Simulation summary

intermetallic CrPdNi₄ [F-43m, No. 216] / HSEsol (remark: not the ground state) / D(E) averaged from about 0.4 eV below to about 0.4 eV above EF 0.479 states/eV per atom / spin polarisation near the Fermi level -34.69 % / maximum site-projected spin moment 3.779 μB
rubidium sodium indium iodide Rb₂NaInI₄ [P2/m, No. 10] / r2SCAN+SOC / computed energy gap 3.01 eV